DFT results

When triclinic Li$_{3}$MnTi$_{2}$Se$_{6}$ [P-1] is calculated with r2SCAN, the energy above hull is 17 meV/atom, the cohesive energy is 4.01 eV/atom and the density is 4.63 g/cm³.

We ran HSE06 on Sr2TaWO6 [Fm-3m] and found that its sizes of the largest moments within atomic spheres (W) is 1.23 μB.

When rhombohedral PdAuSe$_{2}$ [R-3m] is calculated with r2SCAN, the mean interband ε2 from 800 to 2500 nm is 10.

We ran r2SCAN on hexagonal Sr$_{2}$RhAl$_{3}$ [P6$_{3}$/mmc] and found that its nearest neighbours (Al–Al) is 2.67 Å, its nearest neighbours (Rh–Al) is 2.71 Å and its nearest neighbours (Sr–Al) is 3.26 Å.